1. hydrogen at an interstitial site near the junction of monoclinic-phase HfO<sub>2</sub>(001) and amorphous SiO<sub>2</sub>, 1.6 Å into the amorphous SiO2 from interface 1, bonded to 1 O at charge +1, bonded to 1 Si at charge -1, Fermi level at the VBM of monoclinic HfO2, against H2 molecules: HISS (remark: one site in one model; includes a wider rearrangement of the stack; the H stays a proton, with its electrons on the stack's own atoms; not checked against measurements) formation energy for a defect charge of 0 1.33 eV
2. T-phase (P42/nmc) ZrO<sub>2</sub> (110) film with 6 layers of metal ions and vacuum on both sides, indexed on a 3.6 × 3.6 × 5.2 Å cell, with 1 × (O replaced by 2 Cl) on each face per 26 Å² cell: r²SCAN+rVV10 (remark: not checked against measurements) total energy of the corresponding bulk phase relative to the bulk m-phase (P21/c) 60.9 meV per cation
3. SiH<sub>3</sub>(NiPr<sub>2</sub>)/H/Si<sub>0.5</sub>Ge<sub>0.5</sub>(100)-(2×1) with 1 ML H, i.e. one H per surface dimer atom, coverage 0.82 per nm², intact: ωB97M-V//r²SCAN+rVV10 (remark: not checked against measurements; one random arrangement of the alloy) adsorption energy E<sub>ads</sub> (negative = exothermic) -0.58 eV
4. Ru (P63/mmc), under a constant hydrostatic tension of 2 GPa, in shear on (0001) along [1-100], other stresses relaxed, stress and strain counted from the hydrostatic state: DFT-r2SCAN enthalpy change on shearing to 17.5% strain at constant pressure 175.5 meV atom⁻¹
5. clean C54-TiSi<sub>2</sub>(001), reaction Hf(NMe2)4 → Hf(NMe2)3* + NMe2* (Hf(NMe2)4 = tetrakis(dimethylamido)hafnium) at a full inhibitor layer of butanal (bound by butanal → C4H7O* + H*; 3.8 per nm²), less one molecule per cell,, 1.57 nm² cell: rev-vdW-DF2//r²SCAN+rVV10 (remark: not checked against measurements; the inhibitors move aside, over an unknown barrier; the slab has a lower form) reaction energy from the separated reactants to the adsorbed products 0.66 eV
6. a-Si<sub>3</sub>N<sub>4</sub> slab terminated by NH<sub>2</sub> (4.3 nm⁻²) and NH (4.3 nm⁻²), reaction N-H* + SiH(NMe2)3 → N-Si(NMe2)3* + H2 (SiH(NMe2)3 = tris(dimethylamino)silane), 1.16 nm² cell: ωB97M-V//r²SCAN+rVV10 (remark: not checked against measurements; its edge-sharing tetrahedra may be unusually reactive; one patch of a glass that a learned potential made; the slab has a lower form) reaction energy from the separated reactants to the adsorbed products -1.30 eV, net reaction energy with reactants and products at infinite separation -1.28 eV
7. clean (0001)-oriented α-Al<sub>2</sub>O<sub>3</sub> surface, C atom (bonded to H and 2 C; one of 4 alike) of intact adsorbed benzotriazole, coverage 0.73 per nm²: r²SCAN on r²SCAN+rVV10 geometries Bader atomic charge q(C) in the electronic ground state 0.06 e, range of initial-state C 1s core-level shifts among like atoms (max − min) 0.14 eV
8. one chromium atom on free-standing graphene with a double vacancy whose 4 edge atoms are replaced by oxygen: rev-vdW-DF2 on r²SCAN+rVV10 geometries (remark: not checked against measurements; may not be converged; assumes that the spin changes freely; leaving the opening costs more) activation energy for penetration of the sheet from the site where it lands 0.24 eV, energy barrier for passing through the monolayer from its lowest-energy site 1.26 eV
9. indium monoantimonide (InSb) (F-43m), V_Sb at the (111) ISF, charge +1: PBEsol on rescaled r²SCAN geometries (VASP) (remark: not checked against measurements; the reference site may not be converged; uncertain by about 0.005 eV from the potential step across the fault) dopant segregation energy at the site closest to the fault plane, taken from the side of the polar fault with the lower dopant energy, negative values meaning segregation is favored -0.056 eV
10. wurtzite AlN co-doped with Mg (16.7% of cation sites) and Ta (8.33% of cation sites), (0001) film at -2% biaxial strain, one quasi-random Al36Mg8Ta4N48 cell, uniform polarization reversal through the layered hexagonal structure: DFT (LDA) (remark: not checked against measurements) polarization switching barrier 444.3 meV per formula unit, energy difference between the reversed and initial states at fixed dopant positions 6.3 meV per formula unit, ½ΔP on switching, c-axis component 138.7 μC/cm²
11. W(001)/o-Hf<sub>0.5</sub>Zr<sub>0.5</sub>O<sub>2</sub>/W(001) heterostructure with excess O at an areal density of 6.0 nm⁻², O atom (bonded to 2 Hf at 2.06 to 2.21 Å and 2 Zr at 2.22 to 2.66 Å; 2.1 Å from the defect's centre; 4.0 Å into the orthorhombic Hf0.5Zr0.5O2 from the electrode's outer plane that the polarization points away from) at an O vacancy (3.9 Å into the orthorhombic Hf0.5Zr0.5O2 from the electrode's outer plane that the polarization points away from) in a stack: r²SCAN ΔSCF (remark: atoms' shifts narrowly missed their lab check; one small model of the interface; the stack has a lower, rebuilt form; includes a wider rearrangement of the stack; the oxide's binding energies are probably too high) O 1s XPS peak position in binding energy (E<sub>F</sub> = 0, calibrated to one measured peak) 530.88 eV
12. gas-phase dissociative ionization e⁻ + MoCl3(OMe) → MoCl2(OMe) + Cl⁺ + 2 e⁻: CCSD(T)//ωB97X-D3(BJ) (remark: not checked against measurements) thermodynamic threshold energy at 0 K 16.24 eV